First-principles data

[r2SCAN ΔSCF on r2SCAN+rVV10 geometries] α-cristobalite SiO2(101) with 4.9 single silanols per nm², S atom (in CoHS; bonded to H and Co; accepting an H bond from O) of the adsorbed product of the step O-Co(C5H5)* + H2S → O-Co(SH)* + CpH (earlier: CoCp2 binds at O-H and loses Cp as CpH), coverage 0.61 per nm² (remark: its lab check passed, but had no case like this; the product may have lower forms): S 2p3/2 binding energy (referenced to the vacuum level of the adsorbate-free surface, calibrated to one measured line) = 167.87 eV
[PBEsol ΔSCF on r2SCAN+rVV10 geometries] a-Ta₂O₅ (4.7 OH/nm²), S atom (bonded to H and C, and to Ta of the surface) of intact adsorbed EtSH, coverage 0.79 per nm² (remark: its lab check passed, but had no case like this; one small patch, and a learned potential made the glass; the surface is metastable, as it has a lower form): S 2p3/2 binding energy (referenced to the vacuum level of the adsorbate-free surface, calibrated to one measured line) = 168.49 eV
[PBEsol ΔSCF on r2SCAN+rVV10 geometries] (SH + H)/Ge(100)-(2×1) (one pair per dimer, all SH on one side of the row), surface S atom (bonded to H and Ge, and to Al of the adsorbate; 0.2 Å below the adsorbate-free surface's top heavy atom) beside the adsorbed product of the step S-H* + AlMe3 → S-AlMe2* + CH4, coverage 0.78 per nm² (remark: its lab check passed, but had no case like this; the product may have lower forms): S 2p3/2 binding energy (referenced to the vacuum level of the adsorbate-free surface, calibrated to one measured line) = 167.92 eV
[r2SCAN ΔSCF on r2SCAN+rVV10 geometries] Si(111), with one H on each top Si atom, S atom (bonded to 2 Si of the surface) of adsorbed atomic S, coverage 0.87 per nm² (remark: its lab check passed, but had no case like this; at best metastable, as a reacted form is lower; a bond of the surface opens): S 2p3/2 binding energy (referenced to the vacuum level of the adsorbate-free surface, calibrated to one measured line) = 166.27 eV